Crystal & Space group & System & Method & Result \\
\hline
(101) tetragonal LaIrAs surface & I4$_{1}$md & La termination above Ir and, on the other side, La termination above As & r2SCAN meta-GGA & average surface energy 1.19 J/m^2; mean tensile surface stress averaged over in-plane directions 1.0 N/m \\
(010) triclinic TaMo$_{4}$S$_{10}$ surface & P1 & 5 S termination above TaMo$_{4}$ & r²SCAN+rVV10 & average surface energy 0.22 J/m^2; energy per unit area to cleave the crystal 27.3 meV Å⁻²; mean tensile surface stress averaged over in-plane directions 0.1 N/m \\
(110) tetragonal LaCr$_{4}$Al$_{8}$ surface & I4/mmm & 2 Cr termination above 2 Al and, on the other side, 2 Al termination above 2 Al and LaCr$_{2}$ & r2SCAN meta-GGA & average surface energy 1.72 J/m^2; mean tensile surface stress averaged over in-plane directions 1.0 N/m \\
(110) cubic La$_{4}$MgIr surface & F$\bar{4}$3m & La$_{6}$Mg$_{2}$Ir$_{2}$ termination above Mg and, on the other side, Mg termination above 5 La & r2SCAN meta-GGA & average surface energy 0.87 J/m^2; mean tensile surface stress averaged over in-plane directions 0.6 N/m \\
NbBe12 & I4/mmm & (100) surface, ending in NbBe4 over Be and, on the other side, ending in Be over Be and 4 Be & r2SCAN meta-GGA & average surface energy 2.52 J/m^2; mean tensile surface stress averaged over in-plane directions 1.6 N/m \\
(001) orthorhombic EuNi$_{5}$As$_{3}$ surface & Cmcm & a half layer of Ni termination above Ni and As and, on the other side, a half layer of Ni termination above EuAs & r2SCAN meta-GGA & average surface energy 1.46 J/m^2; mean tensile surface stress averaged over in-plane directions 0.4 N/m \\
(001) tetragonal Ca$_{4}$ScZn$_{5}$ surface & P4/mmm & Zn termination above Ca, Zn, Ca and Zn and, on the other side, Ca termination above Zn & r2SCAN meta-GGA & average surface energy 1.01 J/m^2; mean tensile surface stress averaged over in-plane directions 0.6 N/m \\
(103) tetragonal AgCuHgSiSe$_{4}$ surface & I$\bar{4}$ & Se termination above Si and, on the other side, Ag termination above Se & r2SCAN meta-GGA & average surface energy 0.33 J/m^2; mean tensile surface stress averaged over in-plane directions 0.5 N/m \\